Simulation summary

- NaPbSeBr [P4/nmm]: a fit to the RPA's screening (on r2SCAN's bands) screening parameter 1.09 Å⁻¹